crystal & symmetry & system & functional & remark & result & observed \\
\hline
B3 Fe1 Ni2 & C2/m, no. 12 & - & MACE-MPA-0 (machine-learned potential) & - & formation energy -0.26 eV per atom & - \\
Ta3NbS10 & P4mm & at 2 GPa & PET-OMat-S (machine-learned potential) & - & volume 33.2 A^3/atom & - \\
Pb3 Se1 Sn1 Te3 & P4/mmm, no. 123 & +0.5% uniaxial strain parallel to [110] & DFT (PBEsol) & - & volume 31.5 A^3/atom & - \\
As1 Rb1 Se2 Sr3 & P4/mmm, no. 123 & - & vdW-DF-cx & - & formation energy -1.44 eV per atom & - \\
C1 O8 Si3 & C2, no. 5 & +0.75% (001) biaxial strain & DFT (PBEsol) & - & unit cell dimension a 6.618 Å; b-axis lattice constant 6.610 Å; unit cell dimension c 6.515 Å; crystal density 2.614 g/cc; average nearest-neighbour interatomic distance 1.522 Å; shortest O nearest-neighbour distance 1.384 Å & - \\
Cd8Se3Te5 & Pm & -1.2% uniaxial strain along [010] & r2SCAN meta-GGA & - & longest Te–X distance (X = first-shell neighbor) 2.846 Å; ⟨ε$_{⊥}$⟩ 0.411 % & - \\
Cu1 O1 & P4$_{2}$/mmc, no. 131 & -0.8% (001) biaxial strain & PET-MAD-S 1.6 (machine-learned potential) & - & strain energy per atom 0.834 meV/atom; average in-plane stress (σ$_{xx}$ + σ$_{yy}$)/2 (tensile > 0) -1.547 GPa & - \\
GdIr4Sn6 & I-42m & - & PBE+U & - & unit cell dimension a 7.043 Å; unit cell dimension c 9.776 Å & - \\
Mg3SnO4 & Cm & - & DFT (PBEsol) & - & calculated smallest direct gap 2.120 eV & - \\
Al1 Cr2 Nb1 Se6 & R3, no. 146 & +0.75% (0001) biaxial strain & DFT (PBEsol) & - & unit cell dimension a 6.404 Å; unit cell dimension c 16.67 Å; crystal density 5.870 g/cc; average nearest-neighbour interatomic distance 2.501 Å; shortest Se nearest-neighbour distance 2.481 Å; longest Se–X distance (X = first-shell neighbor) 2.634 Å & - \\
As4 Ga1 In4 N1 & I4mm, no. 107 & - & SevenNet-l3i5 (machine-learned potential) & without LO-TO splitting & highest optical phonon frequency at Γ 515 cm⁻¹ & - \\
Cs1 Nd1 O2 & I4$_{1}$/amd, no. 141 & - & DFT (PBE) & - & crystal density 6.021 g/cc; average nearest-neighbour interatomic distance 2.349 Å; unit cell dimension a 5.545 Å; unit cell dimension c 11.09 Å; average distance from the Cs site to its 4 nearest neighbors 2.834 Å & Cs1 Nd1 O2 (β-RbScO2 type, P-6m2): density 6.28 g/cm³ (powder) \\